{"compound": "AlAg2Lu3", "space_group": "#164", "system": "on the lattice of Y3Ag2Al", "method": "DFT (PBEsol)", "ρλ figure of merit for c-axis transport [10⁻¹⁶ Ω m²]": 18.60}
{"compound": "AgNi4Zr", "space_group": "#216", "system": "+1.2% biaxial strain in the (001) plane", "method": "r2SCAN meta-GGA", "ρλ figure of merit for c-axis transport [10⁻¹⁶ Ω m²]": 12.27, "strain energy per atom [meV atom⁻¹]": 3.458, "mean in-plane normal stress in the tension-positive convention [GPa]": 3.482}
{"compound": "LaZn2Si2", "space_group": "#123", "system": "on the lattice of Mg2LaSi2", "method": "DFT (PBEsol)", "remark": "doubtful", "ρλ figure of merit for c-axis transport [10⁻¹⁶ Ω m²]": 18.43}
{"compound": "AlAuBaGe2", "space_group": "#107", "method": "r2SCAN meta-GGA", "ρλ figure of merit for c-axis transport [10⁻¹⁶ Ω m²]": 24.30}
{"compound": "Pt2LaSi2", "space_group": "#139", "method": "r2SCAN meta-GGA", "ρλ figure of merit for c-axis transport [10⁻¹⁶ Ω m²]": 10.56}
{"compound": "TiNbGe", "space_group": "#139", "method": "r2SCAN meta-GGA", "ρλ figure of merit for c-axis transport [10⁻¹⁶ Ω m²]": 33.28}
{"compound": "PtLa2CaSr", "space_group": "#123", "method": "r2SCAN meta-GGA", "ρλ figure of merit for c-axis transport [10⁻¹⁶ Ω m²]": 24.53}
{"compound": "HfScB4", "space_group": "P6/mmm", "method": "r2SCAN meta-GGA", "ρλ figure of merit for c-axis transport [10⁻¹⁶ Ω m²]": 12.79}
{"compound": "NiZnTa", "space_group": "#194", "method": "r2SCAN meta-GGA", "ρλ figure of merit for c-axis transport [10⁻¹⁶ Ω m²]": 7.735}
{"compound": "YTaGa", "space_group": "P4/nmm", "system": "on the lattice of ScTaGa", "method": "DFT (PBEsol)", "ρλ figure of merit for c-axis transport [10⁻¹⁶ Ω m²]": 26.44}
{"compound": "Cu3InY2", "space_group": "#99", "system": "on the lattice of Y2AgCu3", "method": "DFT (PBEsol)", "ρλ figure of merit for c-axis transport [10⁻¹⁶ Ω m²]": 26.13}
{"compound": "In3P2As", "space_group": "#164", "system": "+1% uniaxial strain along [0001]", "method": "DFT (PBEsol)", "ρλ figure of merit for c-axis transport [10⁻¹⁶ Ω m²]": 10.71, "strain energy per atom [meV atom⁻¹]": 0.544, "uniaxial stress (+ tensile, − compressive) [GPa]": 0.713}
{"compound": "La3Ge", "space_group": "#139", "system": "on the lattice of La3Sn", "method": "DFT (PBEsol)", "ρλ figure of merit for c-axis transport [10⁻¹⁶ Ω m²]": 13.17}
{"compound": "Ti2B", "space_group": "#160", "method": "DFT (PBEsol)", "ρλ figure of merit for c-axis transport [10⁻¹⁶ Ω m²]": 38.64}
{"compound": "ordered Ta0.5Nb0.5VC", "space_group": "#156", "method": "r2SCAN meta-GGA", "ρλ figure of merit for c-axis transport [10⁻¹⁶ Ω m²]": 23.67}
{"compound": "GaMoTa2", "space_group": "#123", "method": "r2SCAN meta-GGA", "ρλ figure of merit for c-axis transport [10⁻¹⁶ Ω m²]": 13.57}
{"compound": "hcp zirconium", "method": "DFT (PBEsol)", "ρλ figure of merit for c-axis transport [10⁻¹⁶ Ω m²]": 9.370}
{"compound": "Nb2V", "space_group": "#164", "method": "DFT (PBEsol)", "ρλ figure of merit for c-axis transport [10⁻¹⁶ Ω m²]": 4.690}
{"compound": "Li2Cu", "space_group": "P4/mmm", "system": "on the lattice of Ag2Cu", "method": "DFT (PBEsol)", "ρλ figure of merit for c-axis transport [10⁻¹⁶ Ω m²]": 13.39}
{"compound": "Sc3Sb2S", "space_group": "P-3m1", "method": "r2SCAN meta-GGA", "ρλ figure of merit for c-axis transport [10⁻¹⁶ Ω m²]": 53.92}
{"compound": "InTi5", "space_group": "#123", "method": "r2SCAN meta-GGA", "ρλ figure of merit for c-axis transport [10⁻¹⁶ Ω m²]": 99.67}
{"compound": "ordered YTa0.5Nb0.5Si", "space_group": "#115", "method": "r2SCAN meta-GGA", "ρλ figure of merit for c-axis transport [10⁻¹⁶ Ω m²]": 13.63}
{"compound": "Ni2CaAs2", "space_group": "#139", "system": "on the lattice of CaRu2As2", "method": "DFT (PBEsol)", "ρλ figure of merit for c-axis transport [10⁻¹⁶ Ω m²]": 11.38}
{"compound": "D022 Ni3V", "space_group": "#139", "method": "r2SCAN meta-GGA", "ρλ figure of merit for c-axis transport [10⁻¹⁶ Ω m²]": 11.35}